Calculated properties

BN (F-43m), vanadium (V, which isn't a vacancy) on B's site, charge -1, spin 3/2, about C3v symmetry, nucleus: B with 4 N at 1.51 to 1.59 Å, 2.6 Å from the atom with the most spin, mean of 6 alike
functional: r²SCAN on HSE06 geometries
C_Q(¹¹B): -0.47 MHz
local spin population from Voronoi analysis: 0.019 electrons